[r2SCAN meta-GGA] amorphous InGaZnO4 (cooled at 3 K/ps), O atom (of those within 4 Å) whose 1s level changes most at an O vacancy holding two H (charge 0) (remark: such values missed their lab check; a learned potential made the glass; some sites include a lasting rearrangement of the glass): absolute value of C_Q(¹⁷O), averaged over 8 sites = 4.47 MHz, ¹⁷O C_Q magnitude (min of 8 sites) = 2.15 MHz, upper end of the range of ¹⁷O C_Q magnitudes across 8 sites = 6.19 MHz, spread (1 s.d.) in the absolute value of the nuclear quadrupole coupling constant C_Q of ¹⁷O among 8 sites = 1.57 MHz